{"compound": "free-standing (-111) slab of monoclinic (P21/c) HfO2 with 5 cation layers", "system": "2×1 cell, bare", "method": "r²SCAN+rVV10", "remark": "not checked against measurements", "effective CN in cation plane 1, numbered from the surface inward and averaged over both faces": 5.8, "effective CN in cation plane 2, numbered from the surface inward and averaged over both faces": 6.8, "effective CN in cation plane 3, numbered from the surface inward and averaged over both faces": 6.7}
{"compound": "free-standing (111) slab of monoclinic (P21/c) ZrO2 with 5 cation layers", "system": "with 1 NH3 taken up on each face per 49 Å² cell", "method": "r²SCAN+rVV10", "remark": "not checked against measurements", "effective CN in cation plane 1, numbered from the surface inward and averaged over both faces": 5.8, "effective CN in cation plane 2, numbered from the surface inward and averaged over both faces": 6.6, "effective CN in cation plane 3, numbered from the surface inward and averaged over both faces": 6.7}
{"compound": "isolated slab with 6 metal-atom layers built from bulk ferroelectric Pca21 Hf0.5Zr0.5O2 in the (001) orientation", "system": "polar axis c, Hf and Zr in alternate planes, with 2 HCl taken up on each face per 26 Å² cell, faces named by its polarization as cut", "method": "r²SCAN+rVV10", "remark": "not checked against measurements; the film left that phase as it relaxed, and what it became depends on the search", "ECoN in cation layer 1 (numbered from the positive face of the polarization)": 6.7, "ECoN in cation layer 2 (numbered from the positive face of the polarization)": 6.9, "ECoN in cation layer 3 (numbered from the positive face of the polarization)": 6.8, "ECoN in cation layer 4 (numbered from the positive face of the polarization)": 6.8, "ECoN in cation layer 5 (numbered from the positive face of the polarization)": 6.9, "ECoN in cation layer 6 (numbered from the positive face of the polarization)": 6.7}